Simulation summary

## ordered PdSi<sub>0.5</sub>Ge<sub>0.5</sub> (Pmc2<sub>1</sub>), (010) facet, t<sub>film</sub> = 12.3 Å
r2SCAN meta-GGA results
workfunction: 4.3 eV

## ThB12 (Fm-3m)
r2SCAN meta-GGA results
cell length a: 7.598 angstrom
crystallographic density D<sub>x</sub>: 5.477 g/cm3
mean nearest-neighbor separation: 1.831 angstrom
minimum interatomic distance: 1.748 angstrom
expt.: a = 7.612 Å (UB12 type, powder, prepared at 65 kbar, X-ray diffraction)

## Bi<sub>2</sub>InSbS<sub>2</sub>Te<sub>4</sub>, neutral Bi<sub>S</sub> (next to 3 Bi, 2 In and 1 Sb) in a sheet, supercell of 20 atoms
PBEsol0 results
remark: doubtful
workfunction: 5.2 eV

## ordered BaGe<sub>0.5</sub>Si<sub>0.5</sub> (Amm2), (010) facet, t<sub>film</sub> = 5.0 Å
AM05 results
workfunction: 0.1 eV

## HfTaNb<sub>4</sub>N<sub>6</sub> (Pm), O<sub>N</sub> (next to 1 Hf, 3 Nb and 2 Ta), 1-in-12 replacement
DFT (PBE) results
N(E) within ~0.4 eV of E<sub>F</sub>: 0.254 states/eV per atom

## TiNbO<sub>4</sub> (Cmmm), (010) facet, t<sub>film</sub> = 13.4 Å
DFT-LDA results
N(E) within ~0.2 eV of E<sub>F</sub>: 0.570 states/eV per atom

## ordered Hf<sub>0.5</sub>Zr<sub>0.5</sub>O<sub>2</sub> (P2<sub>1</sub>/m)
DFT-LDA results
remark: doubtful: it includes the strain energy of another functional's geometry
ΔE<sub>f</sub>: -3.9 eV atom⁻¹

## Zr<sub>2</sub>AlC MAX phase, (11-20) facet, t<sub>film</sub> = 8.2 Å
DFT (PBE) results
calculated energy gap: 0.0 eV